| Crystal | Space group | Theory | Result |
|---|---|---|---|
| monoclinic Cs$_{3}$Nb$_{2}$S$_{11}$ | P2$_{1}$/c | r2SCAN+rVV10 | electron effective mass 6.50 m0 |
| strontium uranium selenide (Sr2USe4) | Pbam | r2SCAN+rVV10 | m*$_{DOS}$ (electrons) 3.9 m0; effective DOS N$_{c}$ (T = 300 K) 1.9e+20 cm⁻³; E(next same-spin CB) − E(lowest CB) 0.18 eV; hole mass 2.5 m0; hole density-of-states effective mass 3.8 m0; VB effective density of states at 300 K 1.9e+20 cm⁻³ |
| tetragonal K$_{2}$VO(P$_{2}$O$_{7}$) | P4bm | r2SCAN+U | mean V spin moment together with the spin it induces in its surroundings 1 μB |
| orthorhombic TlHg$_{3}$As$_{2}$Cl$_{3}$ | Pbcm | r2SCAN+rVV10 | m$_{e}$*[001] 0.29 m0; effective electron mass in the a direction 0.30 m0; m$_{e}$* along b 0.54 m0 |
| monoclinic Li$_{3}$Mn$_{2}$FeO$_{6}$ | C2/m | r2SCAN+U | total magnetic moment per atom 0.00 Bohr magnetons per atom |
| Rb2NaNbS4 | P-1 | r2SCAN+rVV10 | rate of change of the band gap with pressure -52.7 meV/GPa; calculated ∂E$_{g}$/∂(ln V) 1.07 eV; calculated volume deformation potential of the minimum direct band gap 0.75 eV; bulk modulus under hydrostatic loading 20.3 GPa |
| C8H24Cl2N2Si4 | P21/c | r2SCAN+rVV10 | nearest-neighbour H–C distance 1.09 angstrom; nearest-neighbour N–Si distance 1.70 angstrom; nearest-neighbour Si–Cl distance 2.11 angstrom |
| K2W3O9(TeO3) | P21/c | DFT (r2SCAN) | E$_{form}$ -2.16 eV/atom |